Simulation summary

formula; functional; theoretical band gap [eV]
alpha-hafnium nitride iodide; DD-RSH-CAM with spin-orbit coupling; 3.12